First-principles data

| Formula | Space group | Case | Method | Remark | Result |
|---|---|---|---|---|---|
| Ca-Ni-Al compound CaNiAl4 | Pmma, No. 51 | (001)-oriented surface | r²SCAN | on (001), with the saddle 0.01 eV below the gas | r2SCAN E_act for surface dissociation of NH3 (gas-phase initial state) 0.00 eV |
| Zr-Cd-In compound Zr2CdIn | Cmmm, No. 65 | (201)-oriented surface | r²SCAN | on (201), with the saddle 0.01 eV below the gas | r2SCAN E_act for surface dissociation of NH3 (gas-phase initial state) 0.00 eV |
| NbSi (niobium silicide) | Cmcm, No. 63 | (010)-oriented surface | r²SCAN | on (010), next to Nb | r2SCAN E_act for surface dissociation of NH3 (gas-phase initial state) 0.40 eV; r2SCAN NH3* dissociation barrier 1.36 eV; NH3 dissociation TS energy (r2SCAN) 0.396 eV; r2SCAN energy of NH3 fragments coadsorbed on neighboring sites -0.87 eV |
| NaZr3N4 (sodium zirconium nitride) | Cmmm, No. 65 | (021)-oriented surface | r²SCAN | on (021), with the saddle 0.33 eV below the gas | r2SCAN E_act for surface dissociation of NH3 (gas-phase initial state) 0.00 eV |
| Th2Co2Tl | P4/mbm | (201) surface | r²SCAN | on (201), with the saddle 0.15 eV below the gas | r2SCAN E_act for surface dissociation of NH3 (gas-phase initial state) 0.00 eV |
| Zn-Ga compound ZnGa3 | Pm-3m, No. 221 | (111)-oriented surface | r²SCAN | on (111), N next to Zn, H to Ga | r2SCAN E_act for surface dissociation of NH3 (gas-phase initial state) 1.05 eV; r2SCAN NH3* dissociation barrier 1.40 eV; NH3 dissociation TS energy (r2SCAN) 1.054 eV |
| Ba4O3 (barium oxide) | Pm-3m, No. 221 | (100)-oriented surface | r²SCAN | on the BaO side of (100), with the saddle 0.31 eV below the gas | r2SCAN E_act for surface dissociation of NH3 (gas-phase initial state) 0.00 eV |
| Li5MgPb3 | P3m1 | (0001) surface | r²SCAN | on the first side of (0001), N next to Li, H to Li and Pb | r2SCAN E_act for surface dissociation of NH3 (gas-phase initial state) 0.92 eV; r2SCAN NH3* dissociation barrier 1.62 eV; NH3 dissociation TS energy (r2SCAN) 0.924 eV; r2SCAN energy of NH3 fragments coadsorbed on neighboring sites 0.14 eV |